First-principles data

KSn3As3 (Pnma) was studied in r2SCAN with spin–orbit coupling, where its SOC-induced valence-band spin splitting equals 0.00 meV, its spin-splitting parameter α of the valence band equals 0.00 eV Å, its spin splitting ΔCB equals 0.00 meV and its spin-splitting coefficient αCB equals 0.00 eV Å. MgIn2O4 (Cm) was studied in r2SCAN with spin–orbit coupling, where its SOC-induced valence-band spin splitting equals 0.00 meV and its spin splitting ΔCB equals 0.00 meV. CdP2O6 (C2/c) was studied in r2SCAN with spin–orbit coupling, where its SOC-induced valence-band spin splitting equals 0.00 meV, its spin-splitting parameter α of the valence band equals 0.00 eV Å, its spin splitting ΔCB equals 0.00 meV and its spin-splitting coefficient αCB equals 0.00 eV Å. K3Ta2AsSe11 (Cc) was studied in r2SCAN with spin–orbit coupling, where its SOC-induced valence-band spin splitting equals 31 meV and its spin splitting ΔCB equals 4 meV. Within r2SCAN with spin–orbit coupling, BaSr2(BO3)2 (C2/m) is found to have a SOC-induced valence-band spin splitting of 0.00 meV, a spin-splitting parameter α of the valence band of 0.00 eV Å, a spin splitting ΔCB of 0.00 meV and a spin-splitting coefficient αCB of 0.00 eV Å. Within r2SCAN with spin–orbit coupling, Sc3BO6 (Cmc21) is found to have a SOC-induced valence-band spin splitting of 0.00 meV and a spin splitting ΔCB of 0.00 meV. Within r2SCAN with spin–orbit coupling, BaAg2GeSe4 (I222) is found to have a SOC-induced valence-band spin splitting of 1 meV, a spin-splitting parameter α of the valence band of 0.06 eV Å, a spin splitting ΔCB of 1 meV and a spin-splitting coefficient αCB of 0.06 eV Å. Within r2SCAN with spin–orbit coupling, CsP2IO8 (C2/m) is found to have a SOC-induced valence-band spin splitting of 0.00 meV, a spin-splitting parameter α of the valence band of 0.00 eV Å, a spin splitting ΔCB of 0.00 meV and a spin-splitting coefficient αCB of 0.00 eV Å. Within r2SCAN with spin–orbit coupling, AgAu(CN)4 (P2/c) is found to have a SOC-induced valence-band spin splitting of 0.00 meV, a spin-splitting parameter α of the valence band of 0.00 eV Å, a spin splitting ΔCB of 0.00 meV and a spin-splitting coefficient αCB of 0.00 eV Å. Within r2SCAN with spin–orbit coupling, Ba2H2Se (P-3m1) is found to have a SOC-induced valence-band spin splitting of 0.00 meV, a spin-splitting parameter α of the valence band of 0.00 eV Å, a spin splitting ΔCB of 0.00 meV and a spin-splitting coefficient αCB of 0.00 eV Å. Li2Ba2CeO5 (C2/m) was studied in r2SCAN with spin–orbit coupling, where its SOC-induced valence-band spin splitting equals 0.00 meV, its spin-splitting parameter α of the valence band equals 0.00 eV Å, its spin splitting ΔCB equals 0.00 meV and its spin-splitting coefficient αCB equals 0.00 eV Å. Within r2SCAN with spin–orbit coupling, C11H8Br3O7Re (P-1) is found to have a SOC-induced valence-band spin splitting of 0.00 meV, a spin-splitting parameter α of the valence band of 0.00 eV Å, a spin splitting ΔCB of 0.00 meV and a spin-splitting coefficient αCB of 0.00 eV Å. Within r2SCAN with spin–orbit coupling, LiTl2AgF8 (P-1) is found to have a SOC-induced valence-band spin splitting of 0.00 meV, a spin-splitting parameter α of the valence band of 0.00 eV Å, a spin splitting ΔCB of 0.00 meV and a spin-splitting coefficient αCB of 0.00 eV Å. Within r2SCAN with spin–orbit coupling, Al2Se3 (Cc) is found to have a SOC-induced valence-band spin splitting of 4 meV and a spin splitting ΔCB of 0.00 meV. C8N4S3 (P21/c) was studied in r2SCAN with spin–orbit coupling, where its SOC-induced valence-band spin splitting equals 0.00 meV, its spin-splitting parameter α of the valence band equals 0.00 eV Å, its spin splitting ΔCB equals 0.00 meV and its spin-splitting coefficient αCB equals 0.00 eV Å. Within r2SCAN with spin–orbit coupling, C9H16B10N2 (P-1) is found to have a SOC-induced valence-band spin splitting of 0.00 meV, a spin-splitting parameter α of the valence band of 0.00 eV Å, a spin splitting ΔCB of 0.00 meV and a spin-splitting coefficient αCB of 0.00 eV Å. Within r2SCAN with spin–orbit coupling, Sr2PbSnO6 (P21/c) is found to have a SOC-induced valence-band spin splitting of 0.00 meV, a spin-splitting parameter α of the valence band of 0.00 eV Å, a spin splitting ΔCB of 0.00 meV and a spin-splitting coefficient αCB of 0.00 eV Å. Na2YNpO6 (P21/c) was studied in r2SCAN with spin–orbit coupling, where its SOC-induced valence-band spin splitting equals 0.00 meV, its spin-splitting parameter α of the valence band equals 0.00 eV Å, its spin splitting ΔCB equals 0.00 meV and its spin-splitting coefficient αCB equals 0.00 eV Å. Within r2SCAN with spin–orbit coupling, RbHg2InS4 (I222) is found to have a SOC-induced valence-band spin splitting of 26 meV, a spin splitting ΔCB of 0.00 meV and a spin-splitting coefficient αCB of 0.16 eV Å. C14H26N2O10 (P1) was studied in r2SCAN with spin–orbit coupling, where its SOC-induced valence-band spin splitting equals 0.00 meV and its spin splitting ΔCB equals 0.00 meV. Within r2SCAN with spin–orbit coupling, Ba2LuO3Br (P4/nmm) is found to have a SOC-induced valence-band spin splitting of 0.00 meV, a spin-splitting parameter α of the valence band of 0.00 eV Å, a spin splitting ΔCB of 0.00 meV and a spin-splitting coefficient αCB of 0.00 eV Å. Ag2HgGeSe2S2 (Fmm2) was studied in r2SCAN with spin–orbit coupling, where its SOC-induced valence-band spin splitting equals 9 meV, its spin-splitting parameter α of the valence band equals 0.47 eV Å, its spin splitting ΔCB equals 6 meV and its spin-splitting coefficient αCB equals 0.70 eV Å. Within r2SCAN with spin–orbit coupling, C10H14O3 (P21) is found to have a SOC-induced valence-band spin splitting of 0.00 meV and a spin splitting ΔCB of 0.00 meV. Within r2SCAN with spin–orbit coupling, LiAsO2 (P21/c) is found to have a SOC-induced valence-band spin splitting of 0.00 meV, a spin-splitting parameter α of the valence band of 0.00 eV Å, a spin splitting ΔCB of 0.00 meV and a spin-splitting coefficient αCB of 0.00 eV Å. Bi2OSF2 (Pmc21) was studied in r2SCAN with spin–orbit coupling, where its SOC-induced valence-band spin splitting equals 10 meV and its spin splitting ΔCB equals 330 meV. C23H38N2O (C2) was studied in r2SCAN with spin–orbit coupling, where its SOC-induced valence-band spin splitting equals 0.00 meV and its spin splitting ΔCB equals 0.00 meV. Within r2SCAN with spin–orbit coupling, CuAsO4 (C2/m) is found to have a SOC-induced valence-band spin splitting of 0.00 meV, a spin-splitting parameter α of the valence band of 0.00 eV Å, a spin splitting ΔCB of 0.00 meV and a spin-splitting coefficient αCB of 0.00 eV Å. Within r2SCAN with spin–orbit coupling, TlInBrCl (R3m) is found to have a SOC-induced valence-band spin splitting of 0.00 meV, a spin splitting ΔCB of 120 meV and a spin-splitting coefficient αCB of 0.80 eV Å. CsLuZnSe3 (Cmcm) was studied in r2SCAN with spin–orbit coupling, where its SOC-induced valence-band spin splitting equals 0.00 meV, its spin-splitting parameter α of the valence band equals 0.00 eV Å, its spin splitting ΔCB equals 0.00 meV and its spin-splitting coefficient αCB equals 0.00 eV Å. Within r2SCAN with spin–orbit coupling, C10H8N4 (P-1) is found to have a SOC-induced valence-band spin splitting of 0.00 meV, a spin-splitting parameter α of the valence band of 0.00 eV Å, a spin splitting ΔCB of 0.00 meV and a spin-splitting coefficient αCB of 0.00 eV Å. Zn2Ga2O5 (R3m) was studied in r2SCAN with spin–orbit coupling, where its SOC-induced valence-band spin splitting equals 0.00 meV and its spin splitting ΔCB equals 0.00 meV. C6H3ClN2O4 (P212121) was studied in r2SCAN with spin–orbit coupling, where its SOC-induced valence-band spin splitting equals 0.00 meV and its spin splitting ΔCB equals 1 meV.